First-principles data

- AlMo4S8 [I-4m2]: HSE06 (remark: doubtful) theoretical energy gap 0.44 eV
- (100) AlHf2Si2 surface [Immm], 3.8 Å thick film: HISS theoretical energy gap 0.00 eV
- GeBiSbTe4 [Pm], 2D sheet, number of layers: 1: r²SCAN+rVV10 (remark: doubtful) ionization potential (IP) 5.31 eV
- Pt19Ir2Rh15 [Cm], dopants close together: r²SCAN+SOC (remark: doubtful: it includes the strain energy of another functional's geometry) pairwise interaction energy ΔE_int (positive = repulsive) -0.095 eV
- TaYN2 [R-3m]: HSE06 theoretical energy gap 0.00 eV
- Pd2Ti [I4/mmm], substitutional Sn impurity at the Pd site (SnPd), 1 out of 18: PBEsol density of electronic states g(E) within roughly 0.4 eV on either side of the Fermi level 0.575 states/eV per atom
- ScLiNaSbS4 [P2/m]: PBEsol formation energy from the elements -1.24 eV per atom
- NaCN4H3O [Pmma], substitutional P impurity at the C site (PC), 1 out of 4: r²SCAN+rVV10 net magnetic moment of the simulation cell (spin only) 1 μB, largest on-site spin moment 0.212 μB
- PdPt2Se6 [P-31m], 2D sheet, layer count 2: r²SCAN+D3(BJ) electron affinity χ 4.87 eV
- ordered TiPtS0.5Se3.5 [P3m1], substitutional Cl impurity at the Se site (ClSe) (site 6 of 7), 1 out of 21: rVV10 density of electronic states g(E) within roughly 0.4 eV on either side of the Fermi level 0.445 states/eV per atom
- GaMg2Ba2 [C2/c]: HISS theoretical energy gap 0.00 eV
- UNI [P4/nmm], 2D sheet, layer count 2: rVV10+SOC largest on-site spin moment 1.687 μB, maximum absolute m_orb over all atomic sites 1.801 μB
- CaCu3Si3GeO12 [R-3]: r²SCAN+rVV10 (remark: doubtful) effective mass of electrons 5.92 m0
- SrCu2Se2 [P-3m1], (11-20) surface, 4.1 Å film: PBEsol specific surface energy 0.40 J/m2
- Sr3Bi2Se6 [R-3m], Sn substituting for Bi, 1 in 6: HSE06+D3(BJ) theoretical HOMO-LUMO gap 0.361 eV, net magnetic moment of the simulation cell (spin only) 1 μB, largest on-site spin moment 0.213 μB
- lutetium fluoride [Pm-3m], substitutional O impurity at the F site (OF), 1 out of 24: optB88-vdW (remark: doubtful: it includes the strain energy of another functional's geometry) ΔE_sub 4.05 eV
- Sb2Se2Te [R3m], P substituting for Se (6-fold site), 1 in 14: rVV10 ΔE_sub 1.32 eV
- Fe3Ir, (100) film, about 8 Å thick ({0001} on the underlying hexagonal axes), with Mn for the outermost Fe: r²SCAN (remark: doubtful) workfunction 4.80 eV
- Rb2NbO3F [I4mm], (100) surface, 8.0 Å film: r²SCAN electron affinity χ 0.92 eV
- ZrNiBi [Cmcm], sheet, 2 layers: rVV10 density of electronic states g(E) within roughly 0.2 eV on either side of the Fermi level 0.653 states/eV per atom
- InNi4Pd [F-43m], substitutional Cu impurity at the Ni site (CuNi), dopant: Cu, 3.12%: r²SCAN a 6.719 Å, average distance from the impurity site to the 6 nearest atoms 2.393 Å, relative variation of the volume per atom 0.176 %
- (010) Pt2B surface [Pnnm], 8.4 Å thick film: vdW-DF3-opt1 workfunction 5.29 eV
- Bi3Sb3S2Te7 [P1], 2D sheet, number of layers: 1: optB86b-vdW (remark: doubtful) ionization potential (IP) 5.31 eV
- NiAgCu2 [I4/mmm], (100) surface, 7.5 Å film: r²SCAN theoretical energy gap 0.00 eV